First-principles data

Within MACE-MPA-0 (machine-learned potential), a neutral nitrogen interstitial defect in PdPt2Si4 (space group R-3m) (28-atom cell, μ_i = μ_i(pure element)) (remark: doubtful) is found to have a defect formation enthalpy ΔH_f of -0.1 eV.
Within SevenNet-l3i5 (machine-learned potential), a neutral O vacancy (site 2 of 3) in Sr2Zn3O5 (space group Immm) (50-atom cell, from the pure elements) is found to have a defect formation enthalpy ΔH_f of 3.4 eV.